{"compound": "an isolated pair of neutral S and Bi atoms", "system": "lowest electronic state found, relative to the separate atoms", "method": "scalar-relativistic LDA", "remark": "not checked against measurements", "V(r = 0.7 Å) [eV]": 654.5, "V(r = 0.8 Å) [eV]": 398.4, "V(r = 0.9 Å) [eV]": 249.5}
{"compound": "dried amorphous SiO2 substrate with exposed, strained silicon sites and 1.4 × 10¹⁴ free OH groups per cm²", "system": "surface O atom (bonded to Si, and to Si of the adsorbate; 0.8 Å below the adsorbate-free surface's top heavy atom) beside reacted SiH2I2 (split into HI2Si (on O) and H (on Si)), coverage 0.69 per nm²", "method": "r2SCAN ΔSCF on r2SCAN+rVV10 geometries", "remark": "its lab check passed, but had no case like this; one small patch, and a learned potential made the glass; the surface is metastable, as it has a lower form; other products may be lower", "O 1s BE (vs. E_vac of the adsorbate-free surface, one-point calibration to experiment) [eV]": 537.84, "O 1s BE shift from the substrate signal [eV]": -0.33, "O 1s XPS shift due to initial-state effects, measured from the substrate's own peak [eV]": 0.04, "final-state component of the O 1s CLS (referenced to the substrate line) [eV]": -0.37}
{"compound": "gaseous 2,2,6,6-tetramethyl-3,5-heptanedione (enol) (Hthd)", "system": "C atom (bonded to O and 2 C; C-O 1.32 Å, C-C 1.37 to 1.51 Å), isolated molecule", "method": "HSE06 ΔSCF on r2SCAN+rVV10 geometries", "carbon 1s ionisation energy referred to the vacuum level and calibrated against one measured line [eV]": 292.37, "ΔEB(C 1s) relative to C bound to 4 H in CH4(g) [eV]": 1.52}
{"compound": "2×1-reconstructed clean Si(001) surface at +3.0% biaxial in-plane strain", "system": "reaction P (adatom) + Si (top layer) → P (top layer) + Si (adatom) (an adatom's exchange into the top layer), 2.51 nm² cell", "method": "rev-vdW-DF2//r2SCAN+rVV10", "remark": "not checked against measurements; a bare dimer is flat rather than buckled in some state; a structure isn't fully relaxed; its electronic state is in doubt; on this stretched face a flat dimer may be lower", "activation barrier [eV]": 0.97, "reverse barrier height Eb,rev [eV]": 1.19}
{"compound": "clean (110)-oriented RuAl surface", "system": "Cl atom (bonded to Mo, and to Al and 2 Ru of the surface) of intact adsorbed MoO2Cl2, coverage 1.00 per nm²", "method": "RPBE ΔSCF on r2SCAN+rVV10 geometries", "remark": "not checked against measurements; partly dissociated, with a bond stretched by over 18%; at best metastable, as a reacted form is lower", "Cl 2p3/2 core-level shift (CLS) from Cl bound to Mo in gas-phase MoO2Cl2 after conversion to the vacuum scale by adding the adsorbate-free surface's work function [eV]": -2.64}
{"compound": "N on O's site in a stack of monoclinic ZrO2(010) between TiN(001) electrodes with 5.5 more O per nm²", "system": "0.7 Å from the electrode's outer plane at interface 1, at a site bonded to 1 Ti + 2 Zr, 9.2×10¹³ per cm²", "method": "DFT-PBEsol", "remark": "one site in one model; the defect moves or rebonds away from this site; includes another atom's leaving its site; includes a wider rearrangement of the stack; only its sign was checked against measurements", "shift of the metal/oxide barrier for electrons (positive toward higher effective work function) [eV]": 0.02}
{"compound": "C-doped GaAs (F-43m, 3.4×10²⁰ cm⁻³, 1.56% of As sites substituted)", "system": "periodic array of neutral dopants, at the undoped r2SCAN lattice, no spin-orbit coupling", "method": "TASK on r2SCAN geometries", "remark": "the same calculation in HSE06 missed its lab check", "absorption-edge blueshift [eV]": 0.170, "hole conductivity effective mass [m_e]": 0.392, "Drude plasma frequency [eV]": 1.10}
{"compound": "surface reaction CH2C(ads) + O(ads) → CHC(ads) + OH(ads) on Pt(111)", "method": "rev-vdW-DF2", "remark": "not checked against measurements", "reaction energy with each species adsorbed separately [eV]": 0.90}
{"compound": "Cu2O(100) with 5.6 bridging OH/nm² (model of native copper oxide)", "system": "reaction Hf(MeCp)2Me(OMe) → Hf(MeCp)2(OMe)* + Me* (Hf(MeCp)2Me(OMe) = methoxo(methyl)bis(methylcyclopentadienyl)hafnium), 1.43 nm² cell", "method": "r2SCAN+rVV10", "remark": "this method missed its lab check on barriers", "activation barrier from the adsorbed state [eV]": 1.08, "TS energy relative to separated reactants [eV]": -0.14}
{"compound": "MoOCl4 adsorbed on Mo(321)", "method": "optB88-vdW//rev-vdW-DF2", "remark": "the same calculation in rev-vdW-DF2 missed its lab check", "E_ads (negative if bound) [eV]": -6.79, "formation energy (reference phases: Mo(s), HCl(g), H2O(g), H2(g)) [eV]": -7.94}
{"compound": "process SiCl3Br(g) + e⁻ → SiCl3(g) + Br⁺(g) + 2e⁻", "method": "r2SCAN-D4//ωB97X-D3(BJ)", "remark": "not checked against measurements", "thermochemical onset at 0 K [eV]": 15.62}
{"compound": "the gas-phase reaction AlH2(CH3) → AlH2 + CH3", "method": "a collision-limit estimate on CCSD(T)//PBE0-D3(BJ) with Lindemann falloff", "remark": "not checked against measurements", "log k upper limit (base 10, k in s⁻¹) at 300 °C and 100 Pa N2": -14.5}
{"compound": "monoclinic ZrO2", "space_group": "P21/c", "system": "Hg on Zr's site, net spin 0 μB at charge 0 and 1 μB at charge -1, in a metastable form at charge 0", "method": "HISS", "remark": "a lower electronic state was found; one charge is never the lowest (negative U); the carrier changes its orbital on the way; the host also self-traps holes; such barriers missed their lab check, and real ones can be far lower", "non-radiative hole-capture barrier by Marcus theory, starting from charge state -1 [eV]": 0.02}
{"compound": "monoclinic As2Te3", "system": "Cr substitutional on As, on the 4i site with 6 Te neighbours at a mean 2.87 Å", "method": "DFT-HSE06", "shortest Cr–Te bond length, q = 0 [Å]": 2.70, "off-center displacement of Cr (charge state 0) [Å]": 0.13}
{"compound": "a-Si2N2O", "system": "reaction Si-O + HF → Si-F + H-O of one molecule with one Si-O bond, at one 1.64 Å bond picked as typical, with the attacked Si bonded to 1 O and 3 N, and the leaving O to 2 Si at an angle of 114° to the bond", "method": "transition-state theory on r2SCAN+rVV10", "remark": "not checked against measurements; a learned potential made the glass; the attacked bond doesn't fully break; no tunnelling or back reaction", "decadic logarithm of the kinetic prefactor in s⁻¹ with the zero-point vibrational term at 900 °C": 13.0}
{"compound": "intergranular self-diffusion of titanium along the (10-11)[1-210] symmetrical tilt boundary in its hcp phase", "method": "DFT-r2SCAN", "remark": "this method missed its lab check; not relaxed in its magnetic state", "diffusion barrier of the Ti vacancy along [10-1-2] [eV]": 1.23}
{"compound": "one F atom replacing one O atom in amorphous In-Ga-Zn oxide (In:Ga:Zn atomic ratio 1:3:2)", "system": "Fermi level at the conduction band minimum, against ½F2 and ½O2", "method": "DFT-r2SCAN", "remark": "a learned potential made the glass; not checked against measurements; some of its traps are shallow in r2SCAN, and may ionise in a larger cell", "standard deviation of the formation energy over sites, charge state -1 [eV]": 0.46}
{"compound": "gaseous ZnHF", "system": "name: fluorohydridozinc", "method": "ωB97M-V//ωB97X-D3(BJ)", "remark": "not checked against measurements", "vertical ionization potential [eV]": 12.76, "adiabatic ionization energy (AIE) [eV]": 12.26, "adiabatic electron affinity Eea [eV]": 0.04, "vertical detachment energy of the anion [eV]": 1.01}
{"compound": "the gas-phase ligand exchange SnCl4 + SiH3N(CH3)2 → Sn(N(CH3)2)Cl3 + SiH3Cl", "method": "ωB97X-D3(BJ)", "S(products) − S(reactants) at 298 K and 1 bar [J/(mol K)]": 2.5, "reaction zero-point energy change ΔE_ZPE [kJ mol⁻¹]": -0.7}
{"compound": "Al_Si in TiSi2(111) (C54 phase, Si termination, depth 3.1 Å)", "system": "axes a < b < c", "method": "BEEF-vdW on rescaled rev-vdW-DF2 geometries", "remark": "the same calculation in rev-vdW-DF2 missed its lab check on pure metals; the clean surface is partly reconstructed", "Al_Si defect formation energy with chemical potentials from solid Al and solid Si [eV]": 0.20, "ΔE_seg (this site minus the equivalent site at 4.4 Å depth) [eV]": -0.10}
{"compound": "Si30C10O55H30 model of organosilicate glass (SiCOH) with a methyl-to-silicon ratio of 1:3", "system": "one Xe atom", "method": "rev-vdW-DF2 on r2SCAN+rVV10 geometries", "remark": "not checked against measurements; the glass is a bond-switching model; in some cells the top is approximate, as no saddle converged", "overall permeation barrier along the optimal minimum-energy path (MEP) through the glass, referenced to the isolated gas species (5-cell median) [eV]": 0.89, "activation energy for diffusion, from the most stable site to the top of the easiest path through the glass (median of 5 cells) [eV]": 1.30}
{"compound": "amorphous Al2O3 surface bearing 7.2 OH groups per nm²", "system": "reaction Mo(CO)6 → Mo(CO)5* + CO at a full inhibitor layer of butylamine (bound by BuNH2 + OH* → C4H10N* + H2O; 3.6 per nm²), less one molecule per cell,, 1.11 nm² cell", "method": "r2SCAN+rVV10", "remark": "an unconfirmed saddle; one patch of a glass that a learned potential made; the slab has a lower form", "dTS(Mo–O), reacting atoms [Å]": 2.70, "dTS(Mo–C), reacting atoms [Å]": 2.89}
{"compound": "amorphous In-Ga-Zn oxide (In:Ga:Zn = 2:1:1)", "system": "H atom (of a hydroxyl; nearest O at 0.970 and 2.39 Å; its O has In at 2.20 Å (which has 5 O), In at 2.27 Å (6 O), In at 2.42 Å (6 O)) at interstitial H (charge +1; as a hydroxyl; nearest metals In at 2.6 Å, In at 2.7 Å, In at 2.7 Å, Zn at 2.8 Å and Ga at 3.2 Å)", "method": "DFT-r2SCAN", "remark": "such values missed their lab check, which had only other elements; a learned potential made the glass", "²H quadrupole coupling constant C_Q [MHz]": 0.292, "quadrupolar asymmetry parameter ηQ": 0.04}
{"compound": "solution equilibrium HCN ⇄ CN⁻ + H⁺ (solvent: water)", "system": "ligand, in any protonation state: cyanide", "method": "r2SCAN-D4/SMD//B3LYP-D4 with no outer waters and a literature proton hydration energy", "remark": "the same calculation in ωB97M-V/SMD missed its lab check; the method's mean absolute error on like measurements is 3.4 log units", "acid dissociation constant (pKa) at 25 °C": 12.9}